DFT results

Boltzmann equation in the hybrid HSE06 run on BaAl2Si2O8 (space group P21/c) finished: off-diagonal fraction κ_OD/κ_L at room temperature from phonon Boltzmann transport at the HSE06 level = 14.73 %, κ_L,max/κ_L,min at room temperature (HSE06, BTE) = 1.23, HSE06 mean relative line width of the phonon modes at room temperature from the Peierls-Boltzmann equation = 1.49 %
r²SCAN run on PrW2Si2C (space group P4/mmm), (113) surface finished: work function φ = 4.2 eV
Meep, on r²SCAN run on Hf3CN (space group Fddd) finished: extinction ratio of the wire grid at 193 nm = 33.7 dB, WGP transmittance at 193 nm = 26 %
r²SCAN run on PdCa3P2 (space group Pnma) finished: crystallographic density D_x = 3.53 g/cm3, energy relative to competing phases = 11 meV atom⁻¹, cohesive energy per atom = 4.06 eV/atom
Boltzmann equation in r²SCAN+U run on PdCu3O4 (space group Cmmm), temperature: 300 (remark: without scattering by spins) finished: mean phonon thermal conductivity κ_ph at room temperature calculated using r2SCAN with a Hubbard U correction = 56.3 W m-1 K-1, lattice thermal conductivity along the least conductive direction at room temperature (BTE, r2SCAN+U) = 42.00 W m-1 K-1, ratio of maximum to minimum directional lattice thermal conductivity at room temperature from the Boltzmann transport equation with r2SCAN+U = 1.75
r²SCAN run on YBiAl2S6 (space group Pmn21) finished: average volume per atom = 20 A^3/atom
Boltzmann equation in r²SCAN run on AlBeB3O7 (space group P-43m), temperature: 300 finished: average lattice thermal conductivity at room temperature from the Boltzmann transport equation with r2SCAN = 57.93 W m-1 K-1, κ_lat along the lowest-conductivity axis (T = 300 K, BTE, r²SCAN) = 57.93 W m-1 K-1, ratio of maximum to minimum directional lattice thermal conductivity at room temperature from the Boltzmann transport equation with the r2SCAN functional = 1.00, ⟨Γ/ω⟩ (phonon BTE, r2SCAN, 300 K) = 0.28 %, fraction of the phonon thermal conductivity carried by interband tunneling at room temperature (r2SCAN BTE) = 3.07 %
r²SCAN run on NiHf2(310) surface (space group I4/mcm), non-spin-polarized finished: surface energy γ = 2.1 J m-2
r²SCAN run on wurtz-stannite CdCu2SiS4 finished: crystallographic density D_x = 4.30 g/cm3, energy relative to competing phases = -17 meV atom⁻¹, cohesive energy per atom = 3.81 eV/atom [measured: density = 4.27 g/cm³ (orthorhombic, X-ray density)]
Boltzmann equation in r²SCAN+rVV10, with Mo's mass set to 183.8 run on In2MoN4 (space group Fd-3m), temperature: 300, grain: 20, mass of: Mo, mass: 183.8 finished: κ_l,avg (T = 300 K, grain size 20 nm, BTE/r2SCAN, mass of one species altered) = 4.49 W m-1 K-1
r²SCAN run on ZrScLaBaO6 (space group P2_1) finished: magnetization M = 0.0 μB/atom
Boltzmann equation in the hybrid HSE06 run on MgCu2O4 (space group I4_1/amd) finished: off-diagonal fraction κ_OD/κ_L at room temperature from phonon Boltzmann transport at the HSE06 level = 2.22 %, κ_L,max/κ_L,min at room temperature (HSE06, BTE) = 7.28, lattice thermal conductivity along the least conductive direction at room temperature (BTE, HSE06) = 6.53 W m-1 K-1, HSE06 mean relative line width of the phonon modes at room temperature from the Peierls-Boltzmann equation = 0.86 %, directionally averaged HSE06 κ_L at room temperature = 33.9 W m-1 K-1
r²SCAN run on GaGe3Si4 (space group Pmm2) finished: compression modulus = 80 GPa
r²SCAN+rVV10 run on Sb2O3F3 (space group Amm2) finished: compression modulus = 76 GPa
r²SCAN run on TaTiBaRbO6 (space group P3m1) finished: crystallographic density D_x = 6.61 g/cm3, energy relative to competing phases = 31 meV atom⁻¹, cohesive energy per atom = 6.36 eV/atom
r²SCAN run on Cs3WMoN5 (space group R3c), (10-11) surface (remark: may be polar) finished: surface energy γ = 0.7 J m-2
HSE06 run on GeS2 (space group P42/nmc) finished: calculated E_g (direct) = 2.46 eV, calculated energy gap including spin-orbit interaction = 2.27 eV [measured: GeS2 (amorphous): optical gap = 3.2 eV (298 K, approximate)]
r²SCAN+U run on Ba2NiUO6 (space group Fm-3m) finished: calculated E_g (direct) = 1.65 eV
r²SCAN run on Hf3Li2N4 (space group R-3m) finished: ΔR between polarizations at 633 nm = 18 points, color coordinate difference a* − b* = -14
r²SCAN run on TaHfN (space group P4/nmm) finished: calculated bandgap = 0.0 eV
Meep, on r²SCAN with the gap of HSE06 run on W7Sc8Gd8TeO48 (space group P1), gap: HSE06, wavelength: 193, period: 100, width: 30, height: 150 finished: extinction ratio of the wire grid at 193 nm = 55.2 dB, WGP transmittance at 193 nm = 28 %
r²SCAN run on GaLa2SbO7 (space group Imma), temperature: 300 finished: r2SCAN BTE lattice thermal conductivity along c at room temperature = 3.02 W m-1 K-1
r²SCAN run on IrLa4O7(20-3) surface (space group C2/m) finished: work function φ = 3.6 eV
r²SCAN run on Mg3As2I12(010) surface (space group P2/m) finished: surface energy γ = 0.1 J m-2